Calculated properties

Within rev-vdW-DF2, Ru(C2H5)Cp(CO)2 adsorbed on Ru(0001) precovered with 1.3 (Cp) per nm² (1.59 nm² cell) is found to have a shortest bond from adsorbate Ru to surface Ru of 2.77 Å, a shortest bond from adsorbate C to surface Ru of 1.94 Å, a shortest bond from adsorbate O to surface Ru of 2.23 Å, a longest Ru-C bond length within the adsorbate of 2.31 Å, a longest C-C bond length within the adsorbate of 1.52 Å and a longest C-O bond length within the adsorbate of 1.25 Å.
the Ni(CO)2(PF3)⁺ + CO + 2e⁻ channel in electron ionization of gas-phase Ni(CO)3(PF3) was studied in r2SCAN-D4//ωB97X-D3(BJ) (remark: not checked against measurements; the double hybrid and the other functionals disagree), where its thermochemical threshold energy at 0 K equals 10.02 eV.
Within HSE06-D3(BJ)//r2SCAN+rVV10, the reaction O-H* + HfCp2Cl2 → O-Hf(C5H5)Cl2* + CpH (HfCp2Cl2 = dichlorobis(cyclopentadienyl)hafnium) at a full inhibitor layer of acetic acid (bound by AcOH + OH* → C2H3O2* + H2O; 6.7 per nm²), less one molecule per cell, on amorphous HfO2 surface with an OH density of 6.7 nm⁻² (simulation cell cross-section 1.19 nm²) (remark: not checked against measurements; a surface atom is drawn up, over an unknown barrier; one patch of a glass that a learned potential made) is found to have a reaction energy (from the separated reactants to the adsorbed products) of -0.86 eV and a reaction energy (from the separated reactants to the separated products) of -0.42 eV.
The reaction O-H* + Ru(acac)3 → O-Ru(acac)2* + Hacac (Ru(acac)3 = tris(acetylacetonato)ruthenium) at a full inhibitor layer of bis(dimethylamino)dimethylsilane (bound by SiMe2(NMe2)2 + H* → SiC4H12N* + C2H7N; 0.7 per nm²) on methylated amorphous SiO2 with 2.8 Si-CH3/nm² and 1.4 OH/nm² (model of SiOCH) (1.45 nm² supercell, gas pressure 10 Pa) was studied in transition-state theory on rev-vdW-DF2//r2SCAN+rVV10 (remark: not checked against measurements; crowded by its periodic images; one patch of a glass that a learned potential made; the slab may have a lower form; with estimated vibrations), where its Arrhenius activation energy of the reaction from the adsorbed state (250 °C) equals 2.51 eV and its log10 of the rate constant of the reaction from the adsorbed state in s⁻¹ (250 °C) equals -13.7.
Within r2SCAN+rVV10, a surface Si atom (bonded to Si and 3 Ge; 1.6 Å below the surface's top heavy atom) of adsorbate-free (100) surface of Si0.5Ge0.5 with p(2×2)-ordered tilted dimers (remark: one random arrangement of the alloy) is found to have a bond length Si-Si of 2.32 Å, a shortest bond length Si-Ge of 2.42 Å and a longest bond length Si-Ge of 2.46 Å.
Within ωB97X-D3(BJ), gaseous SnCl2(NH2)2 (name: diamidodichlorotin) is found to have a Hirshfeld charge on the Sn atom of 0.63 e, a Hirshfeld charge on each Cl atom of -0.20 e and a Hirshfeld charge on each amido ligand of -0.11 e.
the fragmentation of adsorbed Ti(CH3)Cl into TiCl and CH3 adspecies on Si-terminated TiSi2(111), Strukturbericht C54 was studied in RPBE//rev-vdW-DF2 (remark: the top lies below the separated reactants or products), where its activation barrier from the adsorbed reactant equals -0.03 eV.
An O atom (bonded to 2 In and 2 Zn at 1.97 to 2.15 Å) in amorphous InGaZnO_x (In/Ga/Zn molar ratio 5/1/6) (defect-free, melt-quenched sample 2) was studied in HSE06 on r2SCAN geometries (remark: such values missed their lab check; a learned potential made the glass; the sign means little, as η is near 1), where its quadrupole coupling C_Q of ¹⁷O equals -2.34 MHz.
The reaction Si2H6(g) → Si2H5* + H* (dissociative adsorption; Si2H5 goes to the Si rest atom and H to the Si adatom) at an adatom and the nearest rest atom (bare Si and bare Si) on clean Si(111)-(2×2) with adatoms (periodic surface cell, 1.54 nm²) was studied in rev-vdW-DF2//r2SCAN+rVV10 (remark: not checked against measurements), where its adsorption energy before reaction (negative if bound) equals -0.38 eV and its reaction energy (from the separated reactants to the product) equals -1.89 eV.
an antiparallel bilayer of boron phosphide on WS2 sliding from AbA Ba to AbA Cb stacking (sites lettered from the bottom, anions in capitals, strained to a common lattice) was studied in DFT-LDA (remark: not checked against measurements; the LDA lacks long-range dispersion), where its interlayer binding energy (in AbA Cb stacking) equals 13.19 meV/Å².
Within r2SCAN+rVV10, AlMe2Cl adsorbed on GaN(0001), with OH on three in four of the top Ga atoms and H2O on the rest (0.95 intact molecules per nm²) (remark: the slab has an unscreened polarization field; the surface is metastable, as it has a lower form) is found to have a net Bader charge on the adsorbate of 0.06 e and a vacuum level shift on adsorption of 0.82 eV.
A Cl atom (in BCl2; bonded to B, and to Ni of the surface) of reacted BCl3 (split into BCl2 (on Ni and Si) and Cl (on Si)) on clean (010)-oriented NiSi surface (Pnma convention, b shorter than a and c) (adsorbed at a surface density of 0.89 × 10¹⁴ per cm²) was studied in RPBE ΔSCF on r2SCAN+rVV10 geometries (remark: its lab check passed, but had no case like this; the thin slab distorts; the surface is metastable, as it has a lower form; other products may be lower), where its core-level Cl 2p3/2 binding energy (from the Fermi level, calibrated to one measured line) equals 198.68 eV.
the tetragonal P42/nmc phase of ZrO2 with La (6.25% of cation sites) and Ge (3.12% of cation sites), charge-balanced by vacancies on 1.56% of the O sublattice (0 GPa, Zr29La2GeO63 quasirandom supercell, single configuration) was studied in DFT-LDA (remark: not checked against measurements), where its shortest edge of the pseudocubic cell equals 5.071 Å, its middle edge of the pseudocubic cell equals 5.076 Å and its longest edge of the pseudocubic cell equals 5.126 Å.
Within r2SCAN+rVV10, the etch step *ZrBr + HBr(g) → *ZrBr-Br + H (on 1 O) (HBr splitting its H-Br bond; once the site has reacted with 1 HBr) on clean m-ZrO2(-111) (1.33 nm^2 surface supercell) (remark: not checked against measurements) is found to have an adsorption energy before reaction (negative if bound) of -0.73 eV.
A surface Zn atom (bonded to 3 O, and to C of the adsorbate; 1.6 Å below the adsorbate-free surface's top heavy atom) beside intact adsorbed InEt3 on clean a-InGaZnO4 slab (adsorbed at a surface density of 0.86 × 10¹⁴ per cm²) was studied in r2SCAN+rVV10 (remark: one small patch, and a learned potential made the glass; at best metastable, as a reacted form is lower), where its shortest bond length Zn-O equals 1.90 Å, its longest bond length Zn-O equals 2.04 Å and its bond length Zn-C (to the adsorbate) equals 2.28 Å.
Within transition-state theory on rev-vdW-DF2 with r2SCAN+rVV10's prefactor, a single Ti adatom on TiN(111) with 1 ML of O occupying the sites of the next N layer (remark: the same calculation in r2SCAN+rVV10 missed its lab check on barriers; an idealized termination) is found to have a rate per path of hopping in the easiest direction (25 °C) of 6.8e-11 s⁻¹, a rate per path of hopping in the easiest direction (100 °C) of 3.1e-06 s⁻¹, a rate per path of hopping in the easiest direction (250 °C) of 0.63 s⁻¹ and a rate per path of hopping in the easiest direction (400 °C) of 560 s⁻¹.